DFT results

Nb6Mo5Ir (Immm), 193Ir Mössbauer spectrum
functional: DFT-r2SCAN
Mössbauer quadrupole splitting of iridium: 0.40 mm/s
Ir-site Vzz: 2.60 ×10²¹ V/m²
ηQ(Ir): 0.10

Mg2AuAlSe4 (I-42m), 197Au Mössbauer spectrum
functional: r2SCAN+rVV10
Mössbauer quadrupole splitting of gold: 0.83 mm/s
Au-site Vzz: 7.85 ×10²¹ V/m²
ηQ(Au): 0.00

Mg4AuGa3 (P4/mmm, tetragonal), gold-197 Mössbauer spectra
functional: DFT-r2SCAN
Mössbauer quadrupole splitting of gold: 0.29 mm/s
Au-site Vzz: 2.69 ×10²¹ V/m²
ηQ(Au): 0.00

Tc2Ru5Ir (Amm2, orthorhombic), iridium-193 Mössbauer spectra
functional: DFT-r2SCAN
Mössbauer quadrupole splitting of iridium: -0.75 mm/s
Ir-site Vzz: -4.86 ×10²¹ V/m²
ηQ(Ir): 0.16

PtAu2Ga2Sn2 (C2/m), 197Au Mössbauer spectrum
functional: DFT-r2SCAN
Mössbauer quadrupole splitting of gold: -1.13 mm/s
Au-site Vzz: -9.95 ×10²¹ V/m²
ηQ(Au): 0.68

AcAuZn (P6_3/mmc, hexagonal), gold-197 Mössbauer spectra
functional: DFT-r2SCAN
Mössbauer quadrupole splitting of gold: 3.86 mm/s
Au-site Vzz: 36.4 ×10²¹ V/m²
ηQ(Au): 0.00

La5AuGe2 (I4/mcm), 197Au Mössbauer spectrum
functional: DFT-r2SCAN
Mössbauer quadrupole splitting of gold: 3.57 mm/s
Au-site Vzz: 33.7 ×10²¹ V/m²
ηQ(Au): 0.00

Y3MgIr2PtZn2 (Amm2, orthorhombic), iridium-193 Mössbauer spectra
functional: DFT-r2SCAN
Mössbauer quadrupole splitting of iridium: 3.19 mm/s
Ir-site Vzz: 20.2 ×10²¹ V/m²
ηQ(Ir): 0.37

IrAuSn4 (P4/mmm), 193Ir Mössbauer spectrum
functional: DFT-r2SCAN
Mössbauer quadrupole splitting of iridium: 0.47 mm/s
Ir-site Vzz: 3.02 ×10²¹ V/m²
ηQ(Ir): 0.00

BaAu6Ga (R-3m, rhombohedral), gold-197 Mössbauer spectra
functional: DFT-r2SCAN
Mössbauer quadrupole splitting of gold: -1.67 mm/s
Au-site Vzz: -15.6 ×10²¹ V/m²
ηQ(Au): 0.25

TiPd4Au (Cmme, orthorhombic), gold-197 Mössbauer spectra
functional: DFT-r2SCAN
Mössbauer quadrupole splitting of gold: -1.91 mm/s
Au-site Vzz: -17.2 ×10²¹ V/m²
ηQ(Au): 0.55

V5Mn4Ir (P4/mmm, tetragonal), iridium-193 Mössbauer spectra
functional: DFT-r2SCAN
Mössbauer quadrupole splitting of iridium: -0.34 mm/s
Ir-site Vzz: -2.19 ×10²¹ V/m²
ηQ(Ir): 0.00